Simulation summary

formula	symmetry	functional	result
Sc5AsSe4	Immm	r²SCAN	relative width of the superconducting gap distribution on the Fermi surface in r2SCAN, with any spin-orbit coupling correction 64 %; London magnetic penetration depth of the defect-free crystal (r2SCAN plus any SOC correction) 48 nm; intrinsic coherence length ξ0 (r²SCAN, SOC-corrected where applicable) 168 nm; product λ⟨ω²⟩ of EPC constant and mean square phonon frequency in r2SCAN, with any SOC correction 192 meV²; logarithmic average phonon frequency ω_log in r2SCAN, including any spin-orbit correction 15.4 meV; depairing critical current density in the clean limit 25.6 MA/cm²
GaSrGe	P6_3/mmc	r²SCAN	relative width of the superconducting gap distribution on the Fermi surface in r2SCAN, with any spin-orbit coupling correction 38 %; London magnetic penetration depth of the defect-free crystal (r2SCAN plus any SOC correction) 91 nm; intrinsic coherence length ξ0 (r²SCAN, SOC-corrected where applicable) 105 nm; product λ⟨ω²⟩ of EPC constant and mean square phonon frequency in r2SCAN, with any SOC correction 111 meV²; logarithmic average phonon frequency ω_log in r2SCAN, including any spin-orbit correction 10.5 meV
MgZr8	I4/mmm	r²SCAN	relative width of the superconducting gap distribution on the Fermi surface in r2SCAN, with any spin-orbit coupling correction 21 %; London magnetic penetration depth of the defect-free crystal (r2SCAN plus any SOC correction) 102 nm; intrinsic coherence length ξ0 (r²SCAN, SOC-corrected where applicable) 31 nm; product λ⟨ω²⟩ of EPC constant and mean square phonon frequency in r2SCAN, with any SOC correction 158 meV²; logarithmic average phonon frequency ω_log in r2SCAN, including any spin-orbit correction 11.9 meV; depairing critical current density in the clean limit 31.62 MA/cm²
Zr3CuO	Cmcm	r²SCAN	relative width of the superconducting gap distribution on the Fermi surface in r2SCAN, with any spin-orbit coupling correction 52 %; clean-limit London penetration depth 84.8 nm; intrinsic coherence length ξ0 (r²SCAN, SOC-corrected where applicable) 50 nm; product λ⟨ω²⟩ of EPC constant and mean square phonon frequency in r2SCAN, with any SOC correction 235 meV²; logarithmic average phonon frequency ω_log in r2SCAN, including any spin-orbit correction 13.5 meV
Zn2La	Imma	r²SCAN	relative width of the superconducting gap distribution on the Fermi surface in r2SCAN, with any spin-orbit coupling correction 30 %; London magnetic penetration depth of the defect-free crystal (r2SCAN plus any SOC correction) 75 nm; intrinsic coherence length ξ0 (r²SCAN, SOC-corrected where applicable) 37 nm; product λ⟨ω²⟩ of EPC constant and mean square phonon frequency in r2SCAN, with any SOC correction 119 meV²; logarithmically averaged phonon energy ħω_log 9.1 meV
Al2Ti4ON	P-3m1	r²SCAN	relative width of the superconducting gap distribution on the Fermi surface in r2SCAN, with any spin-orbit coupling correction 104 %; London magnetic penetration depth of the defect-free crystal (r2SCAN plus any SOC correction) 78 nm; intrinsic coherence length ξ0 (r²SCAN, SOC-corrected where applicable) 193 nm; product λ⟨ω²⟩ of EPC constant and mean square phonon frequency in r2SCAN, with any SOC correction 603 meV²; logarithmic average phonon frequency ω_log in r2SCAN, including any spin-orbit correction 30.4 meV
Sc4AsS3	I4/mmm	r²SCAN	relative width of the superconducting gap distribution on the Fermi surface in r2SCAN, with any spin-orbit coupling correction 77 %; London magnetic penetration depth of the defect-free crystal (r2SCAN plus any SOC correction) 45 nm; ξ0 (clean limit) 373 nm; product λ⟨ω²⟩ of EPC constant and mean square phonon frequency in r2SCAN, with any SOC correction 256 meV²; logarithmic average phonon frequency ω_log in r2SCAN, including any spin-orbit correction 19.9 meV
Zr5C4O	R-3m	r²SCAN	relative width of the superconducting gap distribution on the Fermi surface in r2SCAN, with any spin-orbit coupling correction 33 %; clean-limit London penetration depth 65 nm; intrinsic coherence length ξ0 (r²SCAN, SOC-corrected where applicable) 16 nm; product λ⟨ω²⟩ of EPC constant and mean square phonon frequency in r2SCAN, with any SOC correction 1367 meV²; logarithmic average phonon frequency ω_log in r2SCAN, including any spin-orbit correction 25.4 meV
ZnNaGe	Imm2	r²SCAN	relative width of the superconducting gap distribution on the Fermi surface in r2SCAN, with any spin-orbit coupling correction 30 %; London magnetic penetration depth of the defect-free crystal (r2SCAN plus any SOC correction) 84 nm; intrinsic coherence length ξ0 (r²SCAN, SOC-corrected where applicable) 60 nm; product λ⟨ω²⟩ of EPC constant and mean square phonon frequency in r2SCAN, with any SOC correction 126 meV²; logarithmically averaged phonon energy ħω_log 8.5 meV
ZrYN2	R-3m	r²SCAN	relative width of the superconducting gap distribution on the Fermi surface in r2SCAN, with any spin-orbit coupling correction 41 %; London magnetic penetration depth of the defect-free crystal (r2SCAN plus any SOC correction) 39 nm; intrinsic coherence length ξ0 (r²SCAN, SOC-corrected where applicable) 463 nm; product λ⟨ω²⟩ of EPC constant and mean square phonon frequency in r2SCAN, with any SOC correction 908 meV²; logarithmic average phonon frequency ω_log in r2SCAN, including any spin-orbit correction 37.6 meV
V2BC	Cmcm	r²SCAN	relative width of the superconducting gap distribution on the Fermi surface in r2SCAN, with any spin-orbit coupling correction 144 %; clean-limit London penetration depth 59 nm; intrinsic coherence length ξ0 (r²SCAN, SOC-corrected where applicable) 57 nm; product λ⟨ω²⟩ of EPC constant and mean square phonon frequency in r2SCAN, with any SOC correction 1128 meV²; logarithmic average phonon frequency ω_log in r2SCAN, including any spin-orbit correction 32.3 meV
La4P2Cl3	P-3m1	r²SCAN	relative width of the superconducting gap distribution on the Fermi surface in r2SCAN, with any spin-orbit coupling correction 52 %; London magnetic penetration depth of the defect-free crystal (r2SCAN plus any SOC correction) 79 nm; intrinsic coherence length ξ0 (r²SCAN, SOC-corrected where applicable) 463 nm; product λ⟨ω²⟩ of EPC constant and mean square phonon frequency in r2SCAN, with any SOC correction 130 meV²; logarithmic average phonon frequency ω_log in r2SCAN, including any spin-orbit correction 12.8 meV